Calculated properties

## ZrTa₅Pt₂ (P4̄m2)
EAM (force field) results
Hill shear modulus: 51.13 GPa
Hill-averaged Young's modulus: 139.7 GPa
elastic stiffness constant C11: 295.8 GPa
elastic stiffness constant C12: 113.9 GPa
elastic stiffness constant C13: 112.6 GPa
elastic stiffness constant C33: 292.7 GPa